Calculated properties

When Hf2Ti3GeO12 [Pc] is calculated with Boltzmann equation in r2SCAN, the r2SCAN BTE coherent share of κ_lat at 300 K is 31.00 %, the ratio of maximum to minimum directional lattice thermal conductivity at 300 K from the Boltzmann transport equation with the r2SCAN functional is 1.62, the r2SCAN BTE phonon thermal conductivity κ_ph in the direction of poorest heat conduction at 300 K is 2.10 W/m-K, the mean relative phonon linewidth at 300 K (r2SCAN) is 2.5 % and the r²SCAN-calculated mean κ_ph at 300 K is 2.64 W/m-K. We ran Boltzmann equation in r2SCAN on Be2SeS [Pna21] and found that its r2SCAN BTE coherent share of κ_lat at 300 K is 0.24 %, its ratio of maximum to minimum directional lattice thermal conductivity at 300 K from the Boltzmann transport equation with the r2SCAN functional is 1.16, its r2SCAN BTE phonon thermal conductivity κ_ph in the direction of poorest heat conduction at 300 K is 40.92 W/m-K, its ⟨Γ/ω⟩ (phonon BTE, r2SCAN, 300 K) is 0.33 % and its r²SCAN-calculated mean κ_ph at 300 K is 43.3 W/m-K. When BeGa2O4 [Pnma] is calculated with Boltzmann equation in r2SCAN, the r2SCAN BTE coherent share of κ_lat at 300 K is 5.02 %, the ratio of maximum to minimum directional lattice thermal conductivity at 300 K from the Boltzmann transport equation with the r2SCAN functional is 1.94, the r2SCAN BTE phonon thermal conductivity κ_ph in the direction of poorest heat conduction at 300 K is 7.22 W/m-K, the ⟨Γ/ω⟩ (phonon BTE, r2SCAN, 300 K) is 1.57 % and the κ_l,avg (300 K, phonon BTE, r2SCAN) is 10.71 W/m-K. We ran Boltzmann equation in r2SCAN on La₃GaO₆ [Cmc2₁, no. 36] and found that its r2SCAN BTE coherent share of κ_lat at 300 K is 11.48 %, its ratio of maximum to minimum directional lattice thermal conductivity at 300 K from the Boltzmann transport equation with the r2SCAN functional is 1.65, its r2SCAN BTE phonon thermal conductivity κ_ph in the direction of poorest heat conduction at 300 K is 2.54 W/m-K, its ⟨Γ/ω⟩ (phonon BTE, r2SCAN, 300 K) is 2.58 % and its r²SCAN-calculated mean κ_ph at 300 K is 3.2 W/m-K.